Computed values

RuAs3O9 in #2 by r2SCAN => stiffness matrix element C24 -3.6 GPa, stiffness matrix element C25 -10.9 GPa, stiffness matrix element C26 -1.0 GPa, stiffness matrix element C34 12.5 GPa, stiffness matrix element C35 -12.3 GPa, stiffness matrix element C36 -4.4 GPa
LaMgIr in #189 by r2SCAN => interband contribution to ε2 at 0.5 eV 71, interband contribution to ε2 at 0.75 eV 61, interband contribution to ε2 at 1 eV 54, interband contribution to ε2 at 1.25 eV 31, interband contribution to ε2 at 1.5 eV 23, interband contribution to ε2 at 2 eV 20
Ba2NiAgZn6 in #225 by r2SCAN => average Bader charge of Ba 1.18 e, average Bader charge of Ni -0.67 e, average Bader charge of Ag -0.81 e, average Bader charge of Zn -0.15 e
ZrTa4Ru5 in #123 by r2SCAN => cohesive energy with SOC 7.05 eV atom⁻¹
Ti2TaPtN in #123 by r2SCAN => color coordinate L* 78, a* 0.00, CIE b* 2, CIE 1976 a,b chroma 2
CsPmSnS3 in #11 by r2SCAN+rVV10 shifted to the HSE06 gap (remark: 4f levels left out) => computed absorption edge offset above Eg 0.09 eV, direct absorption edge (α = 10 μm⁻¹) 2.66 eV, absorption coefficient at 589 nm from direct transitions 4.7 per μm, photovoltaic efficiency limit of a 0.5 μm film from direct optical transitions 24.0 %
AuGaAl in #129 by r2SCAN => bare plasma frequency ωpl 7.25 eV, r.m.s. Fermi speed 11.0 ×10⁵ m/s, ρλ 11.0 ×10⁻¹⁶ Ω m², lowest plasma frequency ωp 6.68 eV, largest principal plasma frequency 7.52 eV, ρλ product along the best axis 10.2 ×10⁻¹⁶ Ω m²
Ag3TeSe3Cl in R3m by r2SCAN+rVV10 => shortest Te–Se bond length 2.53 Å, shortest Ag–Se bond length 2.59 Å, shortest Ag–Cl bond length 2.67 Å
ScMnSi2 in #55 by r2SCAN => average Bader volume per Sc atom 10.5 Å3, average Bader volume per Mn atom 12.4 Å3, average Bader volume per Si atom 18.2 Å3
V2WRu in P4/mmm by r2SCAN => V 3d electron count per atom (filled states) 3.8, EF-referenced center of mass of the occupied V 3d partial DOS -2.40 eV, W 5d electron count per atom (filled states) 5.1, EF-referenced center of mass of the occupied W 5d partial DOS -2.67 eV, Ru 4d electron count per atom (filled states) 7.3, EF-referenced center of mass of the occupied Ru 4d partial DOS -3.36 eV
Sc2Tl in P63/mmc by r2SCAN => average Bader volume per Sc atom 14.4 Å3, average Bader volume per Tl atom 40.2 Å3
Pd3Pt3B2 in #63 by r2SCAN => σ_abs/V for a small spherical nanoparticle in water at λ = 400–700 nm 17 μm²/μm³, σ_abs/V for a small spherical nanoparticle in water at λ = 700–1350 nm 5.0 μm²/μm³